First-principles data

α-Al2O3 (space group R-3c), Ca on Al's site next to Mg on Al's site, charge -1, spin 1/2, about C1 symmetry, nucleus: O with 2 Al at 1.85 to 1.92 Å, 1 Mg at 1.99 Å and 1 Ca at 2.12 Å, with the most spin
functional: DD-PBE0 on HSE06 geometries
¹⁷O hyperfine coupling (Axx + Ayy + Azz)/3: -77.4 MHz
uniaxial hyperfine constant b of the oxygen-17 nucleus (A∥ = a + 2b): -84.5 MHz
¹⁷O CQ: -8.82 MHz
∫(ρ↑ − ρ↓) dV over the atom's Voronoi cell: 0.513 electrons

beta-Ga2O3 (space group C2/m), Ti on Ga's site next to interstitial O, charge 0, spin 1/2, on the Ga site with 6 O at a mean 2.00 Å, about C1 symmetry, nucleus: O with 3 Ga at 1.84 to 1.93 Å, 2.24 Å from the atom with the most spin
functional: PBEsol on HSE06 geometries
remark: this charge is never the stable one
¹⁷O hyperfine coupling (Axx + Ayy + Azz)/3: -27.2 MHz
uniaxial hyperfine constant b of the oxygen-17 nucleus (A∥ = a + 2b): -20.2 MHz
¹⁷O CQ: 4.50 MHz
∫(ρ↑ − ρ↓) dV over the atom's Voronoi cell: 0.120 electrons

monoclinic HfO2 (space group P21/c), Zr on Hf's site next to interstitial O, charge +1, spin 1/2, about C1 symmetry, nucleus: O with 1 O at 1.37 Å, 1 Zr at 2.18 Å and 2 Hf at 2.58 to 2.78 Å, part of the defect and with the most spin
functional: DD-PBE0 on HSE06 geometries
remark: this charge is never the stable one
¹⁷O hyperfine coupling (Axx + Ayy + Azz)/3: -39.7 MHz
uniaxial hyperfine constant b of the oxygen-17 nucleus (A∥ = a + 2b): -101 MHz
∫(ρ↑ − ρ↓) dV over the atom's Voronoi cell: 0.543 electrons

hafnon (HfSiO4), B–Si defect pair (B_Si–Si_Hf), charge 0, spin 1/2, about C1 symmetry, nucleus: O with 2 Si at 1.67 to 1.86 Å and 1 Hf at 2.24 Å, 2.48 Å from the atom with the most spin
functional: DFT-HSE06
remark: a lower, rearranged state exists
¹⁷O hyperfine coupling (Axx + Ayy + Azz)/3: -12.7 MHz
uniaxial hyperfine constant b of the oxygen-17 nucleus (A∥ = a + 2b): -6.73 MHz
¹⁷O CQ: 4.46 MHz
asymmetry parameter of the electric-field-gradient (EFG) tensor: 0.73
∫(ρ↑ − ρ↓) dV over the atom's Voronoi cell: 0.036 electrons
local s-channel spin population (PAW-sphere projection): 0.002 electrons

monoclinic ZrO2 (space group P21/c), Ir on Zr's site, charge -2, spin 1/2, about C1 symmetry, nucleus: O with 1 Ir at 1.99 Å and 3 Zr at 2.12 to 2.28 Å, 1.99 Å from the atom with the most spin
functional: DD-PBE0 on HSE06 geometries
remark: this charge is never the stable one
¹⁷O hyperfine coupling (Axx + Ayy + Azz)/3: -4.10 MHz
uniaxial hyperfine constant b of the oxygen-17 nucleus (A∥ = a + 2b): -9.83 MHz
¹⁷O CQ: -2.53 MHz
∫(ρ↑ − ρ↓) dV over the atom's Voronoi cell: 0.065 electrons

α-quartz SiO2, B–Na defect pair (B_Si–Na_i), charge -1, spin 1/2, about C1 symmetry, nucleus: O with 2 Si at 1.61 to 1.71 Å, 1.71 Å from the atom with the most spin
functional: DFT-HSE06
remark: this charge is never the stable one
¹⁷O hyperfine coupling (Axx + Ayy + Azz)/3: -119 MHz
uniaxial hyperfine constant b of the oxygen-17 nucleus (A∥ = a + 2b): -22.8 MHz
¹⁷O CQ: -3.79 MHz
asymmetry parameter of the electric-field-gradient (EFG) tensor: 0.84
∫(ρ↑ − ρ↓) dV over the atom's Voronoi cell: 0.148 electrons
local s-channel spin population (PAW-sphere projection): 0.013 electrons

hexagonal GeO2, F–Y defect pair (F_O–Y_Ge), charge -1, spin 1/2, about C1 symmetry, nucleus: O with 2 Ge at 1.74 to 1.77 Å, 3.41 Å from the atom with the most spin
functional: DFT-HSE06
remark: this charge is never the stable one
¹⁷O hyperfine coupling (Axx + Ayy + Azz)/3: -13.2 MHz
uniaxial hyperfine constant b of the oxygen-17 nucleus (A∥ = a + 2b): -0.92 MHz
¹⁷O CQ: -7.31 MHz
asymmetry parameter of the electric-field-gradient (EFG) tensor: 0.67
∫(ρ↑ − ρ↓) dV over the atom's Voronoi cell: 0.017 electrons
local s-channel spin population (PAW-sphere projection): 0.002 electrons